- Mo3WSe2Te6, 2D form: PBEsol (remark: doubtful) workfunction 4.51 eV
- In3SbS4 (space group I-43m): WC orientationally averaged effective hole mass (harmonic average) 0.514 mₑ
- triclinic Cd2SeTe (space group P1), neutral O_i, 24-atom host supercell, chemical potentials taken from the elemental phases: r2SCAN (remark: doubtful: it includes the strain energy of another functional's geometry) energy of formation -0.27 eV
- orthorhombic Ni3GeSi2(001) (space group Pmmn), film thickness 9.5 Å: PBE DOS near EF (about ±0.2 eV) 0.298 states/eV per atom
- tetragonal CaCoNiP2(100) (space group I-4m2), film thickness 5.7 Å: PBEsol DOS near EF (about ±0.2 eV) 0.709 states/eV per atom, maximum site-projected spin moment 0.003 μB
- Hf3ZrO8 (space group P-4m2), neutral Hf vacancy (site 2 of 2), 48-atom cell, from the pure elements: PBEsol energy of formation 16.61 eV
- rhombohedral ZnGeCSe (space group R3m), Cl_Se, 1 of 7 replaced: PBE lattice constant a 3.510 Å, unit-cell edge length c 19.14 Å, avg. dopant–NN distance (4 neighbors) 2.522 Å, ΔV_atom/V_atom 0.446 %
- TiSn2Se6, I_Se (next to 3 Sn) in a sheet, 1 of 18 replaced: PBE DOS near EF (about ±0.4 eV) 0.209 states/eV per atom
- cotunnite-type calcium difluoride, neutral Vac_F (3-fold site), 24-atom simulation cell: r2SCAN total spin moment per cell 1 μB, maximum site-projected spin moment 0.034 μB
- trigonal ZrWC (space group P3m1): PET-MAD-S 1.6 (machine-learned potential) (remark: without LO-TO splitting) maximum zone-center phonon frequency (no LO-TO splitting) 613 cm⁻¹
- orthorhombic Y2Sc3N5 (space group Immm): PBEsol bulk modulus B0 191 GPa
- CsCl-type MgPd (space group Pm-3m), neutral Mg-on-Pd antisite, 32-atom cell: SCAN DOS near EF (about ±0.4 eV) 0.350 states/eV per atom
- rock-salt scandium(III) nitride(001), film thickness 11.2 Å: PW91 (remark: doubtful: it includes the strain energy of another functional's geometry) E_surf 1.17 J/m2
- Al3As2Sb (space group P3m1), neutral Al vacancy (next to 4 As), 24-atom cell, from the pure elements: PBE+D3(BJ) (remark: doubtful: it includes the strain energy of another functional's geometry) energy of formation 3.41 eV
- rhombohedral elemental antimony, Te_Sb, 1 of 32 replaced: MACE-MPA-0 (machine-learned potential) substitution energy -0.01 eV
- hcp hafnium metal(11-20) (space group P63/mmc), film thickness 9.6 Å: optB88-vdW (remark: doubtful) DOS near EF (about ±0.2 eV) 0.789 states/eV per atom